DFT results

formula	symmetry	method	average volume of erbium atoms by Bader partitioning [Å3]	average volume of platinum atoms by Bader partitioning [Å3]	average volume of silicon atoms by Bader partitioning [Å3]
ErPt2Si2	P4/nmm, no. 129	r2SCAN	15.2	23.5	11.2